Simulation summary

Formula  Space group  Case  Functional  DOS near EF (about ±0.2 eV) [states/eV per atom]  E_strain [meV atom⁻¹]  Average in-plane stress (tensile positive) [GPa]
ReO₃  P6₃22  +3% biaxial strain parallel to (0001), zero out-of-plane strain  PBE  0.229  24.25  10.69